formula & symmetry & case & method & result \\
\hline
Sr3V2O8 & R-3m & -0.75% uniaxial strain along [1-100] & r²SCAN & mean transverse normal strain 0.202 % \\
RuZrSi & P$\bar{6}$2m & - & PBEsol & formation energy per atom -1.0 eV per atom \\